an extra Ge atom in amorphous Ti37Al27C36, relaxed from the largest voids, mean over sites; r²SCAN (remark: a learned potential made the glass); local magnetic moment of Ge at the transition state of the lowest-barrier jump 0.0 μB; first-neighbor distance of Ge at the saddle of the hop with the lowest activation energy 2.38 angstrom